Simulation summary

When a surface Hf atom (bonded to 3 O and 4 F, and to N of the adsorbate; 2.7 Å below the adsorbate-free surface's top heavy atom) beside intact adsorbed N2 on amorphous HfO2 with a surface fluorine density of 6.7 nm⁻² (coverage 0.84 per nm²) is calculated with PBEsol ΔSCF on r²SCAN+rVV10 geometries (remark: its lab check passed, but had no case like this; one small patch, and a learned potential made the glass; the surface is metastable, as it has a lower form; less sure for a transition metal in a compound), the Hf 4f7/2 CLS relative to the substrate component is 0.88 eV.